First-principles data

[r²SCAN] La3Zn8GaIn3 (P1), closely spaced dopants: density of states within about 0.4 eV of the Fermi level = 0.389 states/eV per atom